DFT results

Sb<sub>3</sub>SBr<sub>7</sub> (space group Cm, #8) by r2SCAN+rVV10 -> electron mass (along b) 0.34 m_e, electron mass (at 6° from the normal to the ab plane) 0.37 m_e, electron mass (at 6° from a) 1.3 m_e
C8H18S2Te (space group C2/c) by r2SCAN+rVV10 -> electron mass (along c) 0.69 m_e, electron mass (normal to the bc plane) 13 m_e, electron mass (along b) 22 m_e